formula & system & functional & remark & a$_{iso}$(²⁷Al) [MHz] & ²⁷Al dipolar hyperfine coupling b (A$_{∥}$ = a$_{iso}$ + 2b) [MHz] \\
\hline
w-AlN & nearest-neighbor S$_{\mathrm{N}}$–Ti$_{\mathrm{Al}}$ pair, charge +1, spin 1/2, about Cs symmetry, nucleus: Al with 4 N at 1.86 to 1.94 Å, 2.76 Å from the atom with the most spin, mean of 2 alike & HSE06 hybrid DFT & the isotropic part lacks core polarization & 12.6 & -0.46 \\